First-principles data

DFT-r2SCAN run on Ti4GaB6(0 1 0) slab in Cmmm finished: work function φ = 4.04 eV
DFT-r2SCAN run on Mn2Co2Si(01-18) slab in R-3m finished: work function φ = 4.34 eV
DFT-r2SCAN run on NiPd2(0 1 0) slab in Immm finished: work function φ = 4.40 eV
DFT-r2SCAN run on LiCa4AuSi2 in I4/mcm, (301) surface finished: work function φ = 2.73 eV